[PBE] theta-tantalum nitride, -1.5% biaxial strain in the (0001) plane: lowest optical phonon at the zone centre (negative if imaginary) = 528.0 cm⁻¹
[PBEsol] L10 FeNi [#123]: lowest optical phonon at the zone centre (negative if imaginary) = 213.1 cm⁻¹